intermetallic RhIn2 in #140
functional: BEEF-vdW
formation energy per atom: -0.31 eV/atom

Ge3S2Se in #15
functional: PET-OMat-S (machine-learned potential)
formation energy per atom: -0.20 eV/atom

Hf3Zr3Rh4Cu2 in I4/mmm
functional: r2SCAN
formation energy per atom: -0.61 eV/atom

Si4GePt3 in #146
functional: LAK
remark: doubtful: it includes the strain energy of another functional's geometry
formation energy per atom: -0.10 eV/atom

Ba3SrTa2O9 in P63/m
functional: r2SCAN
formation energy per atom: -3.28 eV/atom

lanthanum scandium telluride (LaScTe) in #129
functional: r2SCAN
formation energy per atom: -1.10 eV/atom

AlAsO4 in Cmmm
functional: SevenNet-l3i5 (machine-learned potential)
formation energy per atom: -1.94 eV/atom
experimental value: AlAsO4 (P3121): formation enthalpy = -1431.1 kJ/mol, or -2.4721 eV/atom (298.15 K)

Au2CaSiSe2Te2 in #5
functional: rev-vdW-DF2
remark: doubtful: the cell's symmetry or starting geometry may have kept it from a lower structure
formation energy per atom: -0.44 eV/atom

TaCuNi in P63/mmc
functional: SCAN+rVV10
formation energy per atom: -0.08 eV/atom

intermetallic Au5Sn in #12
functional: N12
formation energy per atom: -0.07 eV/atom
experimental value: Au5Sn (ζ′, hcp, R32): formation enthalpy = -34.8 kJ/mol, or -0.0601 eV/atom

intermetallic Ir2In3 in #164
functional: LDA
formation energy per atom: -0.15 eV/atom

intermetallic Ca2Mg3Au in #166
functional: SevenNet-l3i5 (machine-learned potential)
formation energy per atom: -0.31 eV/atom